Formula	Symmetry	System	Theory	Remark	Result
monoclinic ordered Cs0.4Li0.6I	C2/m	electrons in the conduction band	r²SCAN + SOC	-	Seebeck coefficient α for a doping density of 1e+18/cm³ at 900 K -605 μV/K; Seebeck coefficient α for a doping density of 1e+19/cm³ at 900 K -408 μV/K; Seebeck coefficient α for a doping density of 1e+20/cm³ at 900 K -215 μV/K; Seebeck coefficient α for a doping density of 1e+21/cm³ at 900 K -70 μV/K
orthorhombic SrHfO3	Cmcm	electrons in the conduction band	HSE06 + SOC	-	Seebeck coefficient α for a doping density of 1e+18/cm³ at 900 K -621 μV/K; Seebeck coefficient α for a doping density of 1e+19/cm³ at 900 K -424 μV/K; Seebeck coefficient α for a doping density of 1e+20/cm³ at 900 K -239 μV/K; Seebeck coefficient α for a doping density of 1e+21/cm³ at 900 K -113 μV/K
tetragonal As2O5	P41212	electrons in the conduction band	HSE06 + SOC	-	Seebeck coefficient α for a doping density of 1e+18/cm³ at 900 K -515 μV/K; Seebeck coefficient α for a doping density of 1e+19/cm³ at 900 K -319 μV/K; Seebeck coefficient α for a doping density of 1e+20/cm³ at 900 K -141 μV/K
CsAgCl2	Cmcm	electrons	r²SCAN + SOC	-	Seebeck coefficient α for a doping density of 1e+18/cm³ at 900 K -524 μV/K; Seebeck coefficient α for a doping density of 1e+19/cm³ at 900 K -328 μV/K; Seebeck coefficient α for a doping density of 1e+20/cm³ at 900 K -148 μV/K
triclinic SrZn(OH)4·H2O	P-1	electrons in the conduction band	r²SCAN + SOC	-	Seebeck coefficient α for a doping density of 1e+18/cm³ at 900 K -539 μV/K; Seebeck coefficient α for a doping density of 1e+19/cm³ at 900 K -342 μV/K; Seebeck coefficient α for a doping density of 1e+20/cm³ at 900 K -159 μV/K
hexagonal RbYTe2	P63/mmc	electrons in the conduction band	r²SCAN + SOC	-	Seebeck coefficient α for a doping density of 1e+18/cm³ at 900 K -681 μV/K; Seebeck coefficient α for a doping density of 1e+19/cm³ at 900 K -484 μV/K; Seebeck coefficient α for a doping density of 1e+20/cm³ at 900 K -289 μV/K; Seebeck coefficient α for a doping density of 1e+21/cm³ at 900 K -120 μV/K
luzonite-type Ga0.75Al0.25As	-	mobile holes (h⁺)	HSE06 + SOC	-	Seebeck coefficient α for a doping density of 1e+18/cm³ at 900 K 633 μV/K; Seebeck coefficient α for a doping density of 1e+19/cm³ at 900 K 436 μV/K; Seebeck coefficient α for a doping density of 1e+20/cm³ at 900 K 249 μV/K; Seebeck coefficient α for a doping density of 1e+21/cm³ at 900 K 109 μV/K
tetragonal ordered Hf0.25Zr0.75O2	I-42m	mobile holes (h⁺)	HSE06 + SOC	-	Seebeck coefficient α for a doping density of 1e+18/cm³ at 900 K 898 μV/K; Seebeck coefficient α for a doping density of 1e+19/cm³ at 900 K 700 μV/K; Seebeck coefficient α for a doping density of 1e+20/cm³ at 900 K 501 μV/K; Seebeck coefficient α for a doping density of 1e+21/cm³ at 900 K 304 μV/K
rhombohedral Te	R-3	electrons in the conduction band	r²SCAN + SOC	The undoped crystal's own electrons and holes change the coefficient by 10 μV/K or more up to 10¹⁸ per cm³ at 600 K and up to 10²⁰ at 900 K, and the second set's often at heavier doping and lower temperature too. Those values, of which some even have their sign reversed, hang on the gap, and on giving electrons and holes the same relaxation time. r2SCAN usually makes a gap too narrow. HSE06 gives these bands a gap of 0.77 eV	Seebeck coefficient α for a doping density of 1e+18/cm³ at 900 K 19 μV/K; Seebeck coefficient α for a doping density of 1e+19/cm³ at 900 K -152 μV/K; Seebeck coefficient α for a doping density of 1e+20/cm³ at 900 K -323 μV/K; Seebeck coefficient α for a doping density of 1e+21/cm³ at 900 K -159 μV/K
orthorhombic SrNbO2N	Ima2	electrons in the conduction band	r²SCAN + SOC	-	Seebeck coefficient α for a doping density of 1e+18/cm³ at 900 K -626 μV/K; Seebeck coefficient α for a doping density of 1e+19/cm³ at 900 K -430 μV/K; Seebeck coefficient α for a doping density of 1e+20/cm³ at 900 K -250 μV/K; Seebeck coefficient α for a doping density of 1e+21/cm³ at 900 K -140 μV/K
orthorhombic BaGe2O5	Cmce	electrons in the conduction band	r²SCAN + SOC	-	Seebeck coefficient α for a doping density of 1e+18/cm³ at 900 K -497 μV/K; Seebeck coefficient α for a doping density of 1e+19/cm³ at 900 K -302 μV/K; Seebeck coefficient α for a doping density of 1e+20/cm³ at 900 K -127 μV/K
cubic Cs2NaSmCl6	Fm-3m	electrons in the conduction band	hybrid DFT (HSE06)	-	Seebeck coefficient α for a doping density of 1e+18/cm³ at 900 K -790 μV/K; Seebeck coefficient α for a doping density of 1e+19/cm³ at 900 K -592 μV/K; Seebeck coefficient α for a doping density of 1e+20/cm³ at 900 K -394 μV/K; Seebeck coefficient α for a doping density of 1e+21/cm³ at 900 K -200 μV/K
orthorhombic LiLaGe2	Pnma	mobile holes (h⁺)	HSE06 + SOC	-	Seebeck coefficient α for a doping density of 1e+18/cm³ at 900 K 0 μV/K; Seebeck coefficient α for a doping density of 1e+19/cm³ at 900 K 0 μV/K; Seebeck coefficient α for a doping density of 1e+20/cm³ at 900 K 1 μV/K; Seebeck coefficient α for a doping density of 1e+21/cm³ at 900 K 2 μV/K
orthorhombic MgTi2O5	Cmc21	mobile holes (h⁺)	HSE06 + SOC	-	Seebeck coefficient α for a doping density of 1e+18/cm³ at 900 K 834 μV/K; Seebeck coefficient α for a doping density of 1e+19/cm³ at 900 K 636 μV/K; Seebeck coefficient α for a doping density of 1e+20/cm³ at 900 K 438 μV/K; Seebeck coefficient α for a doping density of 1e+21/cm³ at 900 K 244 μV/K
monoclinic BaCa(BO3)F	Cm	electrons in the conduction band	HSE06 + SOC	-	Seebeck coefficient α for a doping density of 1e+18/cm³ at 900 K -558 μV/K; Seebeck coefficient α for a doping density of 1e+19/cm³ at 900 K -361 μV/K; Seebeck coefficient α for a doping density of 1e+20/cm³ at 900 K -175 μV/K
trigonal AgTaTeO6	P-31c	mobile holes (h⁺)	HSE06 + SOC	-	Seebeck coefficient α for a doping density of 1e+18/cm³ at 900 K 810 μV/K; Seebeck coefficient α for a doping density of 1e+19/cm³ at 900 K 612 μV/K; Seebeck coefficient α for a doping density of 1e+20/cm³ at 900 K 413 μV/K; Seebeck coefficient α for a doping density of 1e+21/cm³ at 900 K 217 μV/K